{"compound": "RuIr", "space_group": "C2/m", "method": "PET-OMAD-S (machine-learned potential)", "energy of mixing from Ru and Ir in the P63/mmc structure [meV/atom]": -61.09}